Formula	System	Theory	Remark	Result
an isolated pair of neutral Cl and Mn atoms	lowest electronic state found	scalar-relativistic r²SCAN	-	energy of the HOMO with the atoms 0.2 Å apart -6.71 eV; energy of the HOMO with the atoms 0.25 Å apart -4.91 eV; energy of the HOMO with the atoms 0.3 Å apart -4.37 eV; energy of the HOMO with the atoms 0.35 Å apart -4.42 eV; energy of the HOMO with the atoms 0.4 Å apart -4.22 eV; energy of the HOMO with the atoms 0.45 Å apart -4.12 eV
an isolated pair of neutral K and Rh atoms	lowest electronic state found	scalar-relativistic r²SCAN	-	energy of the HOMO with the atoms 1.2 Å apart -5.90 eV; energy of the HOMO with the atoms 1.3 Å apart -5.61 eV; energy of the HOMO with the atoms 1.4 Å apart -5.28 eV; energy of the HOMO with the atoms 1.5 Å apart -4.55 eV; energy of the HOMO with the atoms 1.6 Å apart -3.99 eV; energy of the HOMO with the atoms 1.8 Å apart -3.18 eV
isolated system of one neutral sulfur atom and one neutral lanthanum atom	energetically lowest electronic state obtained	scalar-relativistic r²SCAN	-	energy of the HOMO with the atoms 0.25 Å apart -3.89 eV; energy of the HOMO with the atoms 0.3 Å apart -3.37 eV; energy of the HOMO with the atoms 0.35 Å apart -1.64 eV; energy of the HOMO with the atoms 0.4 Å apart -3.81 eV; energy of the HOMO with the atoms 0.45 Å apart -4.67 eV; energy of the HOMO with the atoms 0.5 Å apart -4.06 eV
an isolated pair of neutral Cl and Sr atoms	lowest electronic state found	scalar-relativistic r²SCAN	-	energy of the HOMO with the atoms 1.8 Å apart -2.96 eV; energy of the HOMO with the atoms 2 Å apart -3.11 eV; energy of the HOMO with the atoms 2.2 Å apart -3.30 eV
isolated system of one neutral gallium atom and one neutral iodine atom	energetically lowest electronic state obtained	scalar-relativistic r²SCAN	-	energy of the HOMO with the atoms 0.3 Å apart -3.16 eV; energy of the HOMO with the atoms 0.35 Å apart -4.42 eV; energy of the HOMO with the atoms 0.4 Å apart -1.61 eV; energy of the HOMO with the atoms 0.45 Å apart -2.75 eV; energy of the HOMO with the atoms 0.5 Å apart -2.52 eV; energy of the HOMO with the atoms 0.6 Å apart -2.51 eV
Bi + Bi system (two neutral atoms in free space)	energetically lowest electronic state obtained	scalar-relativistic r²SCAN	-	energy of the HOMO with the atoms 1 Å apart -2.95 eV; energy of the HOMO with the atoms 1.1 Å apart -2.97 eV; energy of the HOMO with the atoms 1.2 Å apart -3.27 eV; energy of the HOMO with the atoms 1.3 Å apart -3.64 eV; energy of the HOMO with the atoms 1.4 Å apart -3.99 eV; energy of the HOMO with the atoms 1.5 Å apart -4.29 eV
an isolated pair of neutral Se and Ba atoms	lowest electronic state found	scalar-relativistic r²SCAN	-	energy of the HOMO with the atoms 0.7 Å apart -3.52 eV; energy of the HOMO with the atoms 0.8 Å apart -3.08 eV; energy of the HOMO with the atoms 0.9 Å apart -2.92 eV; energy of the HOMO with the atoms 1 Å apart -2.57 eV; energy of the HOMO with the atoms 1.1 Å apart -2.17 eV; energy of the HOMO with the atoms 1.2 Å apart -1.83 eV
an isolated pair of neutral Rb and Pt atoms	lowest electronic state found	scalar-relativistic r²SCAN	-	energy of the HOMO with the atoms 0.8 Å apart -2.37 eV; energy of the HOMO with the atoms 0.9 Å apart -2.62 eV; energy of the HOMO with the atoms 1 Å apart -2.83 eV; energy of the HOMO with the atoms 1.1 Å apart -3.00 eV; energy of the HOMO with the atoms 1.2 Å apart -3.12 eV; energy of the HOMO with the atoms 1.3 Å apart -3.20 eV
isolated system of one neutral molybdenum atom and one neutral mercury atom	energetically lowest electronic state obtained	scalar-relativistic r²SCAN	-	energy of the HOMO with the atoms 0.9 Å apart -4.07 eV; energy of the HOMO with the atoms 1 Å apart -3.09 eV; energy of the HOMO with the atoms 1.1 Å apart -3.38 eV; energy of the HOMO with the atoms 1.2 Å apart -3.55 eV; energy of the HOMO with the atoms 1.3 Å apart -4.48 eV; energy of the HOMO with the atoms 1.4 Å apart -4.37 eV
an isolated pair of neutral V and Ag atoms	lowest electronic state found	scalar-relativistic r²SCAN	-	energy of the HOMO with the atoms 0.25 Å apart -1.07 eV; energy of the HOMO with the atoms 0.3 Å apart -3.93 eV; energy of the HOMO with the atoms 0.35 Å apart -3.56 eV; energy of the HOMO with the atoms 0.4 Å apart -3.79 eV; energy of the HOMO with the atoms 0.45 Å apart -3.82 eV; energy of the HOMO with the atoms 0.5 Å apart -3.62 eV
an isolated pair of neutral Rb and Ag atoms	lowest electronic state found	scalar-relativistic r²SCAN	-	energy of the HOMO with the atoms 0.3 Å apart -3.22 eV; energy of the HOMO with the atoms 0.35 Å apart -3.10 eV; energy of the HOMO with the atoms 0.4 Å apart -2.12 eV; energy of the HOMO with the atoms 0.45 Å apart -2.62 eV; energy of the HOMO with the atoms 0.5 Å apart -3.29 eV; energy of the HOMO with the atoms 0.6 Å apart -2.45 eV
isolated system of one neutral nickel atom and one neutral cesium atom	energetically lowest electronic state obtained	scalar-relativistic r²SCAN	-	energy of the HOMO with the atoms 1.3 Å apart -2.84 eV; energy of the HOMO with the atoms 1.4 Å apart -2.86 eV; energy of the HOMO with the atoms 1.5 Å apart -2.87 eV; energy of the HOMO with the atoms 1.6 Å apart -2.88 eV; energy of the HOMO with the atoms 1.8 Å apart -2.94 eV; energy of the HOMO with the atoms 2 Å apart -3.05 eV
isolated system of one neutral silicon atom and one neutral tin atom	energetically lowest electronic state obtained	scalar-relativistic r²SCAN	the basis may hold a barely bound electron too tightly	energy of the HOMO with the atoms 0.45 Å apart -0.96 eV
isolated system of one neutral hydrogen atom and one neutral barium atom	energetically lowest electronic state obtained	scalar-relativistic r²SCAN	-	energy of the HOMO with the atoms 0.05 Å apart -2.80 eV; energy of the HOMO with the atoms 0.07 Å apart -2.68 eV; energy of the HOMO with the atoms 0.1 Å apart -2.97 eV; energy of the HOMO with the atoms 0.125 Å apart -3.24 eV; energy of the HOMO with the atoms 0.15 Å apart -3.27 eV; energy of the HOMO with the atoms 0.2 Å apart -3.01 eV
isolated system of one neutral nickel atom and one neutral zinc atom	energetically lowest electronic state obtained	scalar-relativistic r²SCAN	-	energy of the HOMO with the atoms 1.2 Å apart -3.91 eV; energy of the HOMO with the atoms 1.3 Å apart -3.66 eV; energy of the HOMO with the atoms 1.4 Å apart -3.62 eV; energy of the HOMO with the atoms 1.5 Å apart -3.67 eV; energy of the HOMO with the atoms 1.6 Å apart -3.39 eV; energy of the HOMO with the atoms 1.8 Å apart -4.28 eV
an isolated pair of neutral H and Pt atoms	lowest electronic state found	scalar-relativistic r²SCAN	-	energy of the HOMO with the atoms 1.3 Å apart -6.05 eV
an isolated pair of neutral Cs and Pb atoms	lowest electronic state found	scalar-relativistic r²SCAN	-	energy of the HOMO with the atoms 0.4 Å apart -4.89 eV; energy of the HOMO with the atoms 0.45 Å apart -3.86 eV; energy of the HOMO with the atoms 0.5 Å apart -3.86 eV; energy of the HOMO with the atoms 0.6 Å apart -4.78 eV; energy of the HOMO with the atoms 0.7 Å apart -2.63 eV; energy of the HOMO with the atoms 0.8 Å apart -3.72 eV
isolated system of one neutral chlorine atom and one neutral mercury atom	energetically lowest electronic state obtained	scalar-relativistic r²SCAN	-	energy of the HOMO with the atoms 0.3 Å apart -3.98 eV; energy of the HOMO with the atoms 0.35 Å apart -2.22 eV; energy of the HOMO with the atoms 0.4 Å apart -1.87 eV; energy of the HOMO with the atoms 0.45 Å apart -3.00 eV; energy of the HOMO with the atoms 0.5 Å apart -2.38 eV; energy of the HOMO with the atoms 0.6 Å apart -2.05 eV
isolated system of one neutral sodium atom and one neutral platinum atom	energetically lowest electronic state obtained	scalar-relativistic r²SCAN	-	energy of the HOMO with the atoms 0.25 Å apart -3.38 eV; energy of the HOMO with the atoms 0.3 Å apart -2.14 eV; energy of the HOMO with the atoms 0.35 Å apart -2.75 eV; energy of the HOMO with the atoms 0.4 Å apart -3.10 eV; energy of the HOMO with the atoms 0.45 Å apart -4.50 eV; energy of the HOMO with the atoms 0.5 Å apart -4.94 eV
isolated system of one neutral aluminum atom and one neutral argon atom	energetically lowest electronic state obtained	scalar-relativistic r²SCAN	-	energy of the HOMO with the atoms 0.125 Å apart -2.97 eV; energy of the HOMO with the atoms 0.15 Å apart -2.76 eV; energy of the HOMO with the atoms 0.2 Å apart -2.26 eV; energy of the HOMO with the atoms 0.25 Å apart -5.97 eV; energy of the HOMO with the atoms 0.3 Å apart -6.56 eV; energy of the HOMO with the atoms 0.35 Å apart -6.05 eV
isolated system of one neutral nitrogen atom and one neutral silver atom	energetically lowest electronic state obtained	scalar-relativistic r²SCAN	-	energy of the HOMO with the atoms 1.6 Å apart -5.62 eV; energy of the HOMO with the atoms 1.8 Å apart -5.57 eV; energy of the HOMO with the atoms 2 Å apart -5.50 eV
isolated system of one neutral barium atom and one neutral gold atom	energetically lowest electronic state obtained	scalar-relativistic r²SCAN	-	energy of the HOMO with the atoms 1.5 Å apart -2.35 eV; energy of the HOMO with the atoms 1.6 Å apart -2.26 eV; energy of the HOMO with the atoms 1.8 Å apart -2.05 eV; energy of the HOMO with the atoms 2 Å apart -2.65 eV; energy of the HOMO with the atoms 2.2 Å apart -2.72 eV; energy of the HOMO with the atoms 2.4 Å apart -2.82 eV
an isolated pair of neutral Zr and Tc atoms	lowest electronic state found	scalar-relativistic r²SCAN	-	energy of the HOMO with the atoms 0.3 Å apart -2.77 eV; energy of the HOMO with the atoms 0.35 Å apart -2.92 eV; energy of the HOMO with the atoms 0.4 Å apart -2.23 eV; energy of the HOMO with the atoms 0.45 Å apart -2.47 eV; energy of the HOMO with the atoms 0.5 Å apart -2.93 eV; energy of the HOMO with the atoms 0.6 Å apart -2.42 eV
isolated system of one neutral beryllium atom and one neutral tantalum atom	energetically lowest electronic state obtained	scalar-relativistic r²SCAN	-	energy of the HOMO with the atoms 1.6 Å apart -4.12 eV; energy of the HOMO with the atoms 1.8 Å apart -4.13 eV; energy of the HOMO with the atoms 2 Å apart -4.15 eV; energy of the HOMO with the atoms 2.2 Å apart -4.12 eV
Fe + Fe system (two neutral atoms in free space)	energetically lowest electronic state obtained	scalar-relativistic r²SCAN	-	energy of the HOMO with the atoms 2 Å apart -4.32 eV
isolated system of one neutral phosphorus atom and one neutral indium atom	energetically lowest electronic state obtained	scalar-relativistic r²SCAN	-	energy of the HOMO with the atoms 1.2 Å apart -6.87 eV; energy of the HOMO with the atoms 1.3 Å apart -6.68 eV; energy of the HOMO with the atoms 1.4 Å apart -6.50 eV; energy of the HOMO with the atoms 1.5 Å apart -6.31 eV; energy of the HOMO with the atoms 1.6 Å apart -6.12 eV; energy of the HOMO with the atoms 1.8 Å apart -5.75 eV
isolated system of one neutral silicon atom and one neutral potassium atom	energetically lowest electronic state obtained	scalar-relativistic r²SCAN	-	energy of the HOMO with the atoms 0.15 Å apart -3.61 eV; energy of the HOMO with the atoms 0.2 Å apart -2.56 eV; energy of the HOMO with the atoms 0.25 Å apart -2.36 eV; energy of the HOMO with the atoms 0.3 Å apart -2.27 eV; energy of the HOMO with the atoms 0.35 Å apart -2.24 eV; energy of the HOMO with the atoms 0.4 Å apart -6.59 eV
isolated system of one neutral calcium atom and one neutral rubidium atom	energetically lowest electronic state obtained	scalar-relativistic r²SCAN	-	energy of the HOMO with the atoms 3.25 Å apart -1.98 eV; energy of the HOMO with the atoms 3.5 Å apart -2.45 eV; energy of the HOMO with the atoms 3.75 Å apart -2.47 eV
isolated system of one neutral boron atom and one neutral cadmium atom	energetically lowest electronic state obtained	scalar-relativistic r²SCAN	-	energy of the HOMO with the atoms 0.125 Å apart -6.20 eV; energy of the HOMO with the atoms 0.15 Å apart -6.16 eV; energy of the HOMO with the atoms 0.2 Å apart -5.26 eV; energy of the HOMO with the atoms 0.25 Å apart -5.45 eV; energy of the HOMO with the atoms 0.3 Å apart -5.05 eV; energy of the HOMO with the atoms 0.35 Å apart -4.59 eV
isolated system of one neutral beryllium atom and one neutral vanadium atom	energetically lowest electronic state obtained	scalar-relativistic r²SCAN	-	energy of the HOMO with the atoms 0.3 Å apart -4.60 eV; energy of the HOMO with the atoms 0.35 Å apart -4.64 eV; energy of the HOMO with the atoms 0.4 Å apart -4.64 eV; energy of the HOMO with the atoms 0.45 Å apart -3.87 eV; energy of the HOMO with the atoms 0.5 Å apart -3.27 eV; energy of the HOMO with the atoms 0.6 Å apart -2.70 eV
isolated system of one neutral calcium atom and one neutral strontium atom	energetically lowest electronic state obtained	scalar-relativistic r²SCAN	-	energy of the HOMO with the atoms 3.25 Å apart -2.78 eV; energy of the HOMO with the atoms 3.5 Å apart -2.56 eV; energy of the HOMO with the atoms 3.75 Å apart -3.07 eV; energy of the HOMO with the atoms 4 Å apart -3.13 eV
isolated system of one neutral titanium atom and one neutral indium atom	energetically lowest electronic state obtained	scalar-relativistic r²SCAN	-	energy of the HOMO with the atoms 2 Å apart -3.83 eV; energy of the HOMO with the atoms 2.2 Å apart -3.83 eV; energy of the HOMO with the atoms 2.4 Å apart -3.76 eV